Calculated properties

Formula & System & Method & Mean As–O(phenolic) bond length [Å] & Mean distance from arsenic to its oxo oxygen atoms [Å] & Mean As–OH bond distance [Å] & Number of hydrogen bonds donated to outer-sphere water molecules & n_HB accepted from outer-shell waters \\
\hline
aqueous species AsO(C6H4O2)(OH)²⁻ & trigonal pyramidal, singlet, ligand bound by 1 phenolic O; ligand, in any protonation state: catecholate & B3LYP-D4/C-PCM with 12 explicit outer waters & 1.894 & 1.723 & 1.850 & 0.00 & 8 \\